Simulation summary

formula; system; method; remark; oxygen 1s core-level binding energy minus its mean value in the film without defects [eV]
non-crystalline InGaZnO₄ formed by cooling at 270 kelvin per picosecond; "O atom (of a hydroxyl; neighbours Zn at 1.94 Å (which has 4 O), Ga at 2.13 Å (5 O), In at 2.39 Å (6 O); H at 0.991 Å; 0.99 Å from the defect) at interstitial H (charge -1; as a hydroxyl; nearest metals Zn at 2.1 Å, Ga at 2.3 Å, Ga at 2.5 Å, In at 2.9 Å and In at 3.2 Å)"; LAK ΔSCF on r2SCAN geometries; "a learned potential made the glass; metals trap two of the electrons, and in HSE06 such forms are almost never as stable as charge +1; includes a lasting rearrangement of the glass; without the cell's charged background, about 0.2 eV higher per unit of positive charge"; 1.36